CuNiSe₄ (P2₁/c) was studied in r2SCAN, where its crystal density equals 6.51 g/cm^3, its cohesive energy (E_coh) equals 3.34 eV atom⁻¹ and its total density of states (TDOS) at EF equals 0.341 per eV per atom.

Within r2SCAN, Ca5Al6O14 (Cmc21) is found to have a crystal density of 3.06 g/cm^3, an energy relative to the most stable decomposition products of 0 meV per atom and a cohesive energy (E_coh) of 6.18 eV atom⁻¹. In the lab, it shows a density of 3067 kg/m³ (X-ray density).

H₁₂Li₃MgPd₂ (P-4m2) was studied in r2SCAN, where its crystal density equals 3.12 g/cm^3, its energy relative to the most stable decomposition products equals 79 meV per atom, its cohesive energy (E_coh) equals 2.56 eV atom⁻¹ and its total density of states (TDOS) at EF equals 0.09 per eV per atom.

Within optB86b-vdW, As₂Nb₃Te₂ (P-3m1) is found to have a crystal density of 7.60 g/cm^3, an energy relative to the most stable decomposition products of 50 meV per atom and a total density of states (TDOS) at EF of 0.64 per eV per atom.

Within r2SCAN, InGa3N4 (Cm) is found to have a crystal density of 6.37 g/cm^3, an energy relative to the most stable decomposition products of 55 meV per atom and a cohesive energy (E_coh) of 4.22 eV atom⁻¹.

Within r2SCAN, BiMn (P6₃/mmc) is found to have a crystal density of 8.91 g/cm^3, an energy relative to the most stable decomposition products of 42 meV per atom, a cohesive energy (E_coh) of 2.76 eV atom⁻¹ and a total density of states (TDOS) at EF of 0.26 per eV per atom. In the lab, BiMn (low-temperature phase (LTP), P63/mmc) shows a density of 9.013 g/cm³ (calculated from unit cell).

Al₆Au₂Pt (Immm) was studied in r2SCAN, where its crystal density equals 7.79 g/cm^3, its energy relative to the most stable decomposition products equals 0 meV per atom, its cohesive energy (E_coh) equals 4.43 eV atom⁻¹ and its total density of states (TDOS) at EF equals 0.32 per eV per atom.

Gd₃N₄Ru (Pmmm) was studied in r2SCAN, where its crystal density equals 9.25 g/cm^3, its energy relative to the most stable decomposition products equals 20 meV per atom, its cohesive energy (E_coh) equals 6.00 eV atom⁻¹ and its total density of states (TDOS) at EF equals 0.30 per eV per atom.

Bi₂Ca₂Te₅ (P-3m1) was studied in r2SCAN+rVV10, where its crystal density equals 6.19 g/cm^3, its energy relative to the most stable decomposition products equals 18 meV per atom and its cohesive energy (E_coh) equals 3.44 eV atom⁻¹.

Within r2SCAN+rVV10, Bi₃In (P-3m1) is found to have a crystal density of 9.04 g/cm^3, an energy relative to the most stable decomposition products of 32 meV per atom, a cohesive energy (E_coh) of 2.56 eV atom⁻¹ and a total density of states (TDOS) at EF of 0.14 per eV per atom.

BaBr₁₁Cl₃W₆ (R3) was studied in r2SCAN, where its crystal density equals 5.49 g/cm^3, its energy relative to the most stable decomposition products equals 3 meV per atom and its cohesive energy (E_coh) equals 4.21 eV atom⁻¹.

Th2AsI2 (R-3m) was studied in LDA, where its crystal density equals 8.25 g/cm^3, its energy relative to the most stable decomposition products equals -47 meV per atom and its total density of states (TDOS) at EF equals 0.43 per eV per atom.

Cu₇Ho₃Mn₂ (R-3m) was studied in revTPSS, where its crystal density equals 9.47 g/cm^3 and its total density of states (TDOS) at EF equals 0.60 per eV per atom.

Within r2SCAN, BeO₃Zn₂ (Cmc2₁) is found to have a crystal density of 5.28 g/cm^3, an energy relative to the most stable decomposition products of 21 meV per atom and a cohesive energy (E_coh) of 4.61 eV atom⁻¹.

GaP₂Rb₆ (Ibam) was studied in r2SCAN, where its crystal density equals 2.23 g/cm^3, its energy relative to the most stable decomposition products equals 67 meV per atom, its cohesive energy (E_coh) equals 1.87 eV atom⁻¹ and its total density of states (TDOS) at EF equals 0.32 per eV per atom.

BrGdO (P4/nmm) was studied in r2SCAN+rVV10, where its crystal density equals 6.89 g/cm^3, its energy relative to the most stable decomposition products equals -133 meV per atom and its cohesive energy (E_coh) equals 6.09 eV atom⁻¹.